r2SCAN+rVV10 predicts that the V_Ga^0 defect in GaIn2TlTe4 (I222) has a total magnetic moment difference (cell with one vacancy minus perfect cell) of 1 Bohr magnetons.

r2SCAN predicts that the V_O^0 defect in Ag3NaO2 (Ibam) has a total magnetic moment difference (cell with one vacancy minus perfect cell) of 0.00 Bohr magnetons.

r2SCAN predicts that the V_N^0 defect in Ga9As8N (P1) (remark: unsure) has a total magnetic moment difference (cell with one vacancy minus perfect cell) of 0.00 Bohr magnetons.

r2SCAN gives a neutral Mn vacancy in MnPdGe (P-62m) a total magnetic moment difference (cell with one vacancy minus perfect cell) of -2.68 Bohr magnetons.

r2SCAN predicts that the V_W^0 defect in triclinic W2La2O9 has a total magnetic moment difference (cell with one vacancy minus perfect cell) of 0.00 Bohr magnetons.

r2SCAN gives the V_N^0 defect in Hf2SrN3 (P-3m1) a total magnetic moment difference (cell with one vacancy minus perfect cell) of 0.00 Bohr magnetons.

r2SCAN gives a neutral N vacancy in Y4N3 (R-3m) a total magnetic moment difference (cell with one vacancy minus perfect cell) of -3.13 Bohr magnetons.

r2SCAN gives the V_Mg^0 defect in In2Au2Mg (Pmmn) a total magnetic moment difference (cell with one vacancy minus perfect cell) of 0.00 Bohr magnetons.

r2SCAN predicts that the V_Tb^0 defect in Ir2MgTb2 (C2/c) (remark: 4f moments left out) has a total magnetic moment difference (cell with one vacancy minus perfect cell) of 0.00 Bohr magnetons.

r2SCAN gives the V_N^0 defect in Ti2CN (P4/mmm) a total magnetic moment difference (cell with one vacancy minus perfect cell) of 0.00 Bohr magnetons.

r2SCAN+rVV10 gives the V_Se^0 defect in RbSbSe2 (P-1) a total magnetic moment difference (cell with one vacancy minus perfect cell) of 0.00 Bohr magnetons.

r2SCAN+rVV10 predicts that the V_O^0 defect in Mo2FeAgO8 (C2/c) has a total magnetic moment difference (cell with one vacancy minus perfect cell) of 0.66 Bohr magnetons.